compound	system	theory	remark	transition-state energy (relative to the separated reactants) [eV]	activation barrier (from the adsorbed state) [eV]
bare copper(111)	reaction [C6H5S]* + HfCp(NMe2)3 → NMe2* + [C6H5S]Hf(C5H5)(NMe2)2 (HfCp(NMe2)3 = (cyclopentadienyl)tris(dimethylamido)hafnium) at a full inhibitor layer of benzenethiol (bound by PhSH → C6H5S* + ½ H2; 5.4 per nm²), less one molecule per cell,, slab cell with a surface area of 1.48 nm²	optB88-vdW//r2SCAN+rVV10	not checked against measurements; a higher saddle may lie on the way; a surface atom is drawn up, over an unknown barrier; an inhibitor lifts off the surface, over an unknown barrier; from a constrained structure, not a true saddle	0.93	1.80